| Formula | Space group | Method | Remark | Result |
|---|---|---|---|---|
| O9Sr2V3 | Cc | r²SCAN+U | - | highest phonon frequency 979 cm-1; highest longitudinal phonon frequency at gamma 976 cm-1; mean phonon frequency 375 cm-1; Debye temperature of the mean phonon frequency 719 K; widest phonon gap 220 cm-1; zero point energy 69.7 meV/atom |
| Cd3ZnS4 | P-43m | r²SCAN | - | highest phonon frequency 310 cm-1; highest longitudinal phonon frequency at gamma 307 cm-1; mean phonon frequency 182 cm-1; Debye temperature of the mean phonon frequency 349 K; widest phonon gap 72 cm-1; zero point energy 33.8 meV/atom |
| Ni2ScSi3 | I4/mmm | r²SCAN | - | highest phonon frequency 468 cm-1; mean phonon frequency 261 cm-1; Debye temperature of the mean phonon frequency 500 K; widest phonon gap 14 cm-1; zero point energy 48.5 meV/atom; isochoric specific heat at 298 K 0.525 J/(g K) |
| ordered Hg0.5Zn0.5Se | I-42d | r²SCAN+rVV10 | - | highest phonon frequency 237 cm-1; highest longitudinal phonon frequency at gamma 237 cm-1; mean phonon frequency 129 cm-1; Debye temperature of the mean phonon frequency 247 K; widest phonon gap 0 cm-1; zero point energy 23.9 meV/atom |
| Ag2GeS2Se | Cmc2_1 | r²SCAN | - | highest phonon frequency 429 cm-1; highest longitudinal phonon frequency at gamma 427 cm-1; mean phonon frequency 161 cm-1; Debye temperature of the mean phonon frequency 308 K; widest phonon gap 104 cm-1; zero point energy 29.9 meV/atom |
| Ag2F6Ir | C2/m | r²SCAN | has imaginary modes; may be too low, without LO-TO splitting | highest phonon frequency 586 cm-1 |
| BiCu3S4 | Pmn2_1 | r²SCAN | - | highest phonon frequency 312 cm-1; mean phonon frequency 175 cm-1; Debye temperature of the mean phonon frequency 336 K; widest phonon gap 16 cm-1; zero point energy 32.6 meV/atom; isochoric specific heat at 298 K 0.351 J/(g K) |
| GaO6SbZn2 | R3 | r²SCAN | - | highest phonon frequency 729 cm-1; highest longitudinal phonon frequency at gamma 725 cm-1; mean phonon frequency 359 cm-1; Debye temperature of the mean phonon frequency 688 K; widest phonon gap 26 cm-1; zero point energy 66.7 meV/atom |
| Al5CuS8 | F-43m | r²SCAN | - | highest phonon frequency 488 cm-1; highest longitudinal phonon frequency at gamma 486 cm-1; mean phonon frequency 273 cm-1; Debye temperature of the mean phonon frequency 524 K; widest phonon gap 7 cm-1; zero point energy 50.8 meV/atom |
| CCa2F2N2 | P-3m1 | r²SCAN | - | highest phonon frequency 2217 cm-1; highest longitudinal phonon frequency at gamma 2217 cm-1; mean phonon frequency 426 cm-1; Debye temperature of the mean phonon frequency 817 K; widest phonon gap 724 cm-1; zero point energy 79.2 meV/atom |
| GeSb | C2/m | r²SCAN+rVV10 | - | highest phonon frequency 278 cm-1; mean phonon frequency 145 cm-1; Debye temperature of the mean phonon frequency 278 K; widest phonon gap 23 cm-1; zero point energy 27.0 meV/atom; isochoric specific heat at 298 K 0.244 J/(g K) |
| KNaO7S2 | P-1 | r²SCAN | - | highest phonon frequency 1354 cm-1; highest longitudinal phonon frequency at gamma 1354 cm-1; mean phonon frequency 471 cm-1; Debye temperature of the mean phonon frequency 904 K; widest phonon gap 222 cm-1; zero point energy 87.6 meV/atom |